DFT results

[WC] SnPtO₄ in Fdd2, No. 43: formation energy referenced to the Pnnm phases of PtO₂ and SnO₂ = 31.39 meV atom⁻¹